{"formula": "Ta5Cu", "sg": "P4/mmm", "xc": "HSE06", "energy of formation [eV per atom]": 0.08}
{"formula": "NbPd2Al", "sg": "P4/mmm", "xc": "PBEsol", "energy of formation [eV per atom]": -0.63}
{"formula": "Cu5Fe", "sg": "Cmmm", "xc": "LDA", "remark": "doubtful: it includes the strain energy of another functional's geometry", "energy of formation [eV per atom]": 0.17}
{"formula": "HfCoGa2", "sg": "Cmcm", "xc": "vdW-DF2", "energy of formation [eV per atom]": -0.28}
{"formula": "UPdPt4", "sg": "F-43m", "xc": "mBEEF", "energy of formation [eV per atom]": -0.56}
{"formula": "YAuPb", "sg": "P63/mmc", "xc": "rev-vdW-DF2", "remark": "doubtful: it relaxed to a cell whose proportions differ from the given one's by over 8%", "energy of formation [eV per atom]": -0.55}
{"formula": "Rb2AgRhCl6", "sg": "Fm-3m", "xc": "SCAN", "remark": "doubtful: it includes the strain energy of another functional's geometry", "energy of formation [eV per atom]": -1.41}
{"formula": "Zr5S2Se4Te4", "sg": "P3m1", "xc": "r2SCAN+D3(BJ)", "energy of formation [eV per atom]": -1.42}
{"formula": "SrIr2Si2", "sg": "I4/mmm", "xc": "r2SCAN+rVV10", "remark": "doubtful: it includes the strain energy of another functional's geometry", "energy of formation [eV per atom]": -0.96}
{"formula": "Al3PAs2", "sg": "P-3m1", "xc": "PBEsol", "energy of formation [eV per atom]": -0.28}
{"formula": "AlGa4NSb4", "sg": "R3m", "xc": "HSE06", "energy of formation [eV per atom]": -0.02}
{"formula": "Sc2MnVO6", "sg": "R3", "xc": "r²SCAN", "energy of formation [eV per atom]": -3.09}
{"formula": "LiLaSe2", "sg": "R-3m", "xc": "HSE06", "energy of formation [eV per atom]": -1.93}
{"formula": "CuAlO2", "sg": "R3m", "xc": "PBEsol", "energy of formation [eV per atom]": -1.70}
{"formula": "Ta2VSiC4", "sg": "P3m1", "xc": "PET-OMAD-S (machine-learned potential)", "energy of formation [eV per atom]": 0.07}
{"formula": "Co3CuAl2", "sg": "P3m1", "xc": "MACE-MPA-0 (machine-learned potential)", "energy of formation [eV per atom]": -0.07}
{"formula": "Y4PbPTe2", "sg": "Imma", "xc": "PBEsol", "energy of formation [eV per atom]": -1.22}
{"formula": "CoVRhSe4", "sg": "Cm", "xc": "PBEsol", "energy of formation [eV per atom]": -0.51}
{"formula": "Sr2Ca3Ni2", "sg": "C2/m", "xc": "HSE06", "energy of formation [eV per atom]": 0.02}
{"formula": "Sc5AgSe8", "sg": "I-4", "xc": "HSE06", "energy of formation [eV per atom]": -1.70}
{"formula": "ScRhIn5", "sg": "P4/mmm", "xc": "PBEsol", "energy of formation [eV per atom]": -0.39}
{"formula": "La4Zn4Mg3In", "sg": "Pm", "xc": "PET-OMat-S (machine-learned potential)", "energy of formation [eV per atom]": -0.29}
{"formula": "In2Si", "sg": "Fm-3m", "xc": "SCAN", "energy of formation [eV per atom]": 0.26}
{"formula": "HfV3Mg2C2", "sg": "P3m1", "xc": "MS1", "remark": "doubtful: it includes the strain energy of another functional's geometry", "energy of formation [eV per atom]": -0.25}
{"formula": "ScAl5B2N8", "sg": "P3m1", "xc": "PBEsol", "energy of formation [eV per atom]": -1.20}
{"formula": "Tl6WO12", "sg": "R-3", "xc": "r²SCAN", "energy of formation [eV per atom]": -1.14}
{"formula": "W2MoSiC4", "sg": "P3m1", "case": "P3m1 chemical order, 10% hetero-pairs", "xc": "LAK", "remark": "doubtful: it includes the strain energy of another functional's geometry", "energy of formation [eV per atom]": 0.36}
{"formula": "LaAlO", "sg": "P4/nmm", "xc": "HSE06", "energy of formation [eV per atom]": -2.01}
{"formula": "MoZrSe3Te", "sg": "Pm", "xc": "HSE06", "remark": "doubtful: it includes the strain energy of another functional's geometry", "energy of formation [eV per atom]": -0.79}
{"formula": "Ba2SrZn3In9", "sg": "Fmm2", "xc": "PET-MAD-S 1.6 (machine-learned potential)", "energy of formation [eV per atom]": -0.48}
{"formula": "CoRhNi4Zn2C2", "sg": "I4/mmm", "xc": "rMS-RPBEl", "energy of formation [eV per atom]": -0.01}
{"formula": "Mg2Al2ZnS6", "sg": "C2/m", "xc": "BEEF-vdW", "energy of formation [eV per atom]": -1.14}